DFT results

CsCuCdSe2 [Cmme], Se-site I, sublattice concentration 1/12 by MS0 (remark: doubtful: the moment doesn't fit the electron count, so bands are partly filled on this k-mesh) → calculated widest gap near the Fermi level 0.618 eV, calculated gap between filled and empty levels 0.000 eV
La2SnSe5 (1 0 0) [Pbam], film 12.1 angstroms in thickness by MACE-MPA-0 (machine-learned potential) → surface energy 0.31 J/m2
CdI2, neutral Cd vacancy in a sheet, calculated in a cell of 36 atoms by HSE12 → net spin moment of the cell 2 μB
ScIn2Ga2N5 [Cm] by r2SCAN+SOC → formation energy -0.62 eV/atom
Pd2Al (0 0 1) [Pnma], film 3.9 angstroms in thickness by mTASK → work function 4.00 eV
Cu6MnWSe8 [P-4m2], neutral Se self-interstitial, 32-atom simulation cell, with respect to the elemental phases by vdW-DF2 (remark: doubtful: it includes the strain energy of another functional's geometry) → formation energy 2.18 eV
Cd5Hg3Se4Te4 [Pm], Te-site As (site 1 of 4), sublattice concentration 1/8 by DFT-r2SCAN → substitution energy 1.57 eV
NaVF4 [P21/c], (001) surface, 11.0 Å film by DFT-PBEsol → net magnetic moment 0.33 μB/atom
CaO2, (001) film, about 14 Å thick, with Ba for the outermost Ca by DFT-PBEsol (remark: doubtful) → electron affinity 0.59 eV
Ga8P5Sb3 [R3], neutral Sb on the Ga site (next to 4 P), 32-atom simulation cell, with respect to the elemental phases by DFT-HSE06 (remark: doubtful: it includes the strain energy of another functional's geometry) → formation energy 0.99 eV
MnNi2Cu [I4/mmm], (100) surface, 3.6 Å film by DFT-r2SCAN → work function 4.43 eV
CaMg4Au2 (0 0 1) [P42/mnm], film 8.9 angstroms in thickness by vdW-DF-cx → density of states within about 0.2 eV of the Fermi level 0.307 states/eV per atom
SrNi4P2 (0 0 1) [P42/mnm], film 8.7 angstroms in thickness by DFT (LDA) → density of states within about 0.2 eV of the Fermi level 0.912 states/eV per atom
KNa2PO3S [Cm] by DFT-r2SCAN → lattice constant a 7.672 Å, lattice constant b 7.903 Å, lattice constant c 5.482 Å
B2 YbZn by DFT (LDA) → density of states within about 0.4 eV of the Fermi level 0.525 states/eV per atom
CsSnSbBr6 (11-20) [P312], film 3.7 angstroms in thickness by DFT-PBEsol → surface energy 0.15 J/m2
HfNb3WC5 [R3m], neutral C vacancy (site 4 of 5), calculated in a cell of 40 atoms by DFT-r2SCAN → density of states within about 0.4 eV of the Fermi level 0.313 states/eV per atom
TaW3S8 [Imm2], S-site Cl (site 4 of 4), sublattice concentration 1/16 by rVV10 → substitution energy -0.23 eV
TaRu2Fe (1 1 0) [Fm-3m], film 8.6 angstroms in thickness by DFT (LDA) → density of states within about 0.2 eV of the Fermi level 0.930 states/eV per atom, spin polarisation near the Fermi level -11.95 %, largest spin moment on one atom 2.931 μB
Ni3Pd2Ag3 [C2] by TASK → net magnetic moment 0.28 μB/atom
Pd5Ag7 [C2/m] by WC → density of states within about 0.4 eV of the Fermi level 0.460 states/eV per atom
CaHfPd6 [P4/mmm], Ca-site Ba, sublattice concentration 1/4 by DFT-r2SCAN → density of states within about 0.4 eV of the Fermi level 0.435 states/eV per atom
V2O3 (1 0 0) [C2/m], film 9.9 angstroms in thickness by DFT-r2SCAN → mean distance to the nearest neighbour 1.901 Å, distance between the film's outermost nuclei 9.238 Å, shortest distance between two atoms 1.772 Å
Ga3Al4P2As5 [R3m], As-site Sn (site 1 of 5), sublattice concentration 1/15 by DFT (LDA) (remark: doubtful: it includes the strain energy of another functional's geometry) → substitution energy 1.52 eV